1. amorphous indium gallium zinc oxide with an atomic ratio of In:Ga:Zn = 3:1:2, In atom (bonded to 5 O; 3.17 Å from the defect) at an O vacancy (charge +2; the missing O was bonded to 2 In and 2 Zn; nearest metals Zn at 2.1 Å, In at 2.4 Å, In at 2.5 Å, Zn at 2.5 Å and In at 3.2 Å): r2SCAN (remark: such values missed their lab check, which had only other elements; a learned potential made the glass) ¹¹⁵In C_Q -323 MHz, asymmetry ηQ of the quadrupole coupling tensor 0.24
2. non-crystalline InGaZnO4 formed by cooling at 270 kelvin per picosecond, In atom (with a share of the trapped electrons; neighbours O at 2.06, 2.15 and 2.63 Å; nearest metal In at 2.83 Å; 3.51 Å from the defect) at an O vacancy holding one H (charge -1; as H on metal; the missing O was bonded to 2 In, 1 Ga and 1 Zn; nearest metals Ga at 1.8 Å, Zn at 1.9 Å, In at 2.3 Å, In at 3.5 Å and In at 3.6 Å): LAK on r2SCAN geometries (remark: such values missed their lab check, which had only other elements; a learned potential made the glass; metals trap two of the electrons, and in HSE06 such forms are almost never as stable as charge +1; includes a lasting rearrangement of the glass) ¹¹⁵In C_Q 429 MHz, asymmetry ηQ of the quadrupole coupling tensor 0.76
3. amorphous indium gallium zinc oxide with an atomic ratio of In:Ga:Zn = 2:1:2, In atom (neighbours O at 2.10, 2.18, 2.26 and 2.28 Å; H at 1.73 Å; nearest metal Zn at 3.05 Å; 1.73 Å from the defect) at an O vacancy holding two H (charge 0; as two H on metals; the missing O was bonded to 1 In, 1 Ga and 2 Zn; nearest metals Zn at 2.0 Å, Zn at 2.0 Å, Ga at 2.5 Å, In at 2.8 Å and Zn at 3.1 Å): r2SCAN (remark: such values missed their lab check, which had only other elements; a learned potential made the glass; includes a lasting rearrangement of the glass) ¹¹⁵In C_Q -471 MHz, asymmetry ηQ of the quadrupole coupling tensor 0.50
4. amorphous In2O3, In atom (bonded to 6 O; 2.62 Å from the defect) at interstitial H (charge +1; as a hydroxyl; nearest metals In at 2.6 Å, In at 2.6 Å, In at 2.8 Å, In at 2.8 Å and In at 3.5 Å): r2SCAN (remark: such values missed their lab check, which had only other elements; a learned potential made the glass; the sign means little, as η is near 1) ¹¹⁵In C_Q 129 MHz, asymmetry ηQ of the quadrupole coupling tensor 0.95
5. amorphous indium gallium zinc oxide with an atomic ratio of In:Ga:Zn = 1:3:6, In atom (bonded to 5 O at 2.06 to 2.19 Å), melt-quench model no. 4, without defects: r2SCAN (remark: such values missed their lab check, which had only other elements; a learned potential made the glass) ¹¹⁵In C_Q 200 MHz, asymmetry ηQ of the quadrupole coupling tensor 0.89
6. amorphous indium gallium zinc oxide with an atomic ratio of In:Ga:Zn = 10:1:1, In atom (bonded to 5 O; 3.34 Å from the defect) at an O vacancy holding one H (charge -1; as H on metal; the missing O was bonded to 4 In; nearest metals In at 1.7 Å, In at 1.9 Å, In at 2.2 Å, In at 3.1 Å and In at 3.7 Å): r2SCAN (remark: such values missed their lab check, which had only other elements; a learned potential made the glass; it may ionize in a larger cell; metals trap two of the electrons, and in HSE06 such forms are almost never as stable as charge +1) ¹¹⁵In C_Q -213 MHz, asymmetry ηQ of the quadrupole coupling tensor 0.40
7. a-In-Zn-O (cation ratio In:Zn = 1:1), In atom (bonded to 6 O; 2.34 Å from the defect) at interstitial H (charge +1; as a hydroxyl; nearest metals In at 2.3 Å, Zn at 2.5 Å, In at 2.6 Å, In at 2.6 Å and In at 2.9 Å): HSE06 on r2SCAN geometries (remark: such values missed their lab check, which had only other elements; a learned potential made the glass) ¹¹⁵In C_Q -111 MHz
8. a-In-Zn-O (cation ratio In:Zn = 5:1), In atom (bonded to 5 O at 2.07 to 2.27 Å) (the higher in coupling of 2 such), melt-quench model no. 2, without defects: r2SCAN (remark: such values missed their lab check, which had only other elements; a learned potential made the glass) ¹¹⁵In C_Q 278 MHz, asymmetry ηQ of the quadrupole coupling tensor 0.06
9. amorphous indium gallium zinc oxide with an atomic ratio of In:Ga:Zn = 4:1:1, In atom (bonded to 5 O; 2.56 Å from the defect) at interstitial H (charge -1; as a hydroxyl; nearest metals Ga at 2.3 Å, In at 2.4 Å, In at 2.6 Å, Zn at 2.7 Å and In at 2.7 Å): r2SCAN (remark: such values missed their lab check, which had only other elements; a learned potential made the glass; metals trap two of the electrons, and in HSE06 such forms are almost never as stable as charge +1) ¹¹⁵In C_Q -311 MHz, asymmetry ηQ of the quadrupole coupling tensor 0.60
10. amorphous indium gallium zinc oxide with an atomic ratio of In:Ga:Zn = 2:1:1, In atom (with a share of the trapped electrons; neighbours O at 2.13, 2.28, 2.32 and 2.37 Å; nearest metal Ga at 2.81 Å; 1.89 Å from the defect) at an O vacancy (charge 0; the missing O was bonded to 2 In and 1 Ga; nearest metals Ga at 1.6 Å, In at 1.9 Å, In at 2.6 Å, Zn at 2.7 Å and Zn at 2.9 Å): LAK on r2SCAN geometries (remark: such values missed their lab check, which had only other elements; a learned potential made the glass; the sign means little, as η is near 1) ¹¹⁵In C_Q -364 MHz, asymmetry ηQ of the quadrupole coupling tensor 0.93
11. a-In-Ga-O (cation ratio In:Ga = 2:1), In atom (bonded to 5 O; 2.99 Å from the defect) at interstitial H (charge -1; as H on metal; nearest metals In at 1.9 Å, In at 1.9 Å, In at 2.8 Å, In at 3.0 Å and In at 3.3 Å): r2SCAN (remark: such values missed their lab check, which had only other elements; a learned potential made the glass; usually not the lowest form at this charge; includes a lasting rearrangement of the glass) ¹¹⁵In C_Q -129 MHz, asymmetry ηQ of the quadrupole coupling tensor 0.29
12. amorphous In-Ga-Zn oxide (In:Ga:Zn = 3:1:1), In atom (bonded to 5 O at 2.07 to 2.26 Å), defect-free, quenched sample 4: r2SCAN (remark: such values missed their lab check, which had only other elements; a learned potential made the glass) ¹¹⁵In C_Q -146 MHz, asymmetry ηQ of the quadrupole coupling tensor 0.67
13. amorphous In-Ga oxide (In:Ga = 3:1), In atom (neighbours O at 2.09, 2.13, 2.16, 2.17 and 2.35 Å; H at 1.90 Å; nearest metal In at 3.05 Å; 1.9 Å from the defect) at interstitial H (charge -1; as H on metal; nearest metals In at 1.9 Å, In at 2.0 Å, In at 3.2 Å, In at 3.4 Å and In at 3.5 Å): LAK on r2SCAN geometries (remark: such values missed their lab check, which had only other elements; a learned potential made the glass; usually not the lowest form at this charge) ¹¹⁵In C_Q 108 MHz, asymmetry ηQ of the quadrupole coupling tensor 0.83
14. amorphous indium gallium zinc oxide with an atomic ratio of In:Ga:Zn = 4:2:3, In atom (bonded to 5 O; to 6 O without the defect; 3.96 Å from the defect) at an O vacancy (charge 0; the missing O was bonded to 1 In and 2 Ga; nearest metals Ga at 1.5 Å, In at 1.7 Å, Ga at 2.9 Å, In at 3.0 Å and Zn at 3.2 Å): LAK on r2SCAN geometries (remark: such values missed their lab check, which had only other elements; a learned potential made the glass) ¹¹⁵In C_Q -283 MHz